First-principles data

Formula; Symmetry; Method; Volume [Å³/atom]
silver vanadium sulfide (AgVS2); P-6m2, No. 187; r²SCAN; 17.5
copper indium chromium sulfide (CuInCr4S8); R3m, No. 160; r²SCAN; 18.5
SrSnSe2; P21/m; r²SCAN+rVV10; 29.2
rubidium lead cerium selenide (Rb2PbCeSe4); P2/m, No. 10; r²SCAN+rVV10; 32.3
RaPbSi2O6; Cmcm, No. 63; r²SCAN; 16.2
KAm2NbO6; C2/m; r²SCAN; 14.9
tantalum vanadium iodide (TaVI6); P-31m, No. 162; r²SCAN+U+rVV10; 36.1
Ag3VSe4; Pmn21; r²SCAN+rVV10; 24.7